Calculated properties

formula & symmetry & system & theory & remark & A_iso(¹⁷⁷Hf) [MHz] & axial hyperfine constant b of hafnium-177 with A∥ = a + 2b [MHz] \\
\hline
HfO2 & #29 & vacancy–vacancy complex (Vac_Hf–Vac_O), charge -3, spin 1/2, on the O site with 3 Hf at a mean 2.10 Å, about C1 symmetry, nucleus: Hf with 6 O at 2.01 to 2.24 Å, 3.5 Å from the atom with the most spin & HSE & hardly checked against measurements for such a metal; the electron may be partly the host's own; the orbital term is left out, and may be large; the isotropic part lacks core polarization & 151 & 12.6 \\
hafnon (HfSiO4) & - & B-for-Si substitution, charge 0, spin 1/2, about Cs symmetry, nucleus: Hf with 8 O at 2.12 to 2.31 Å, 4.42 Å from the atom with the most spin & r2SCAN on HSE06 geometries & the isotropic part lacks core polarization & -2.41 & -0.08 \\
InGaZnO4 & #10 & Hf–vacancy complex (Hf_In–Vac_Ga), Ga and Zn ordered in rows, charge -1, spin 1/2, on the In site with 6 O at a mean 2.19 Å, about C1 symmetry, nucleus: Hf with 7 O at 1.97 to 2.41 Å, part of the defect, 4.5 Å from the atom with the most spin & DD-PBE0 on HSE06 geometries & the isotropic part lacks core polarization & -0.26 & 0.05 \\
HfZrO4 & #7 & vacancy–vacancy complex (Vac_O–Vac_O), polar orthorhombic phase, Hf and Zr in alternate (001) planes, charge -1, spin 1/2, on the O site with 2 Hf and 2 Zr at a mean 2.19 Å and the O site with 2 Hf and 2 Zr at a mean 2.19 Å, about C1 symmetry, nucleus: Hf with 6 O at 2.04 to 2.23 Å, 3.86 Å from the atom with the most spin & DD-PBE0 on HSE06 geometries & hardly checked against measurements for such a metal; this charge is never the stable one; the isotropic part lacks core polarization & 51.9 & 4.27 \\
low quartz (SiO2) & - & Hf–vacancy complex (Hf_Si–Vac_O), charge +1, spin 1/2, about C1 symmetry, nucleus: Hf with 3 O at 1.88 Å, part of the defect, 3.02 Å from the atom with the most spin & r2SCAN on HSE06 geometries & this charge is never the stable one; the isotropic part lacks core polarization & 382 & 24.8 \\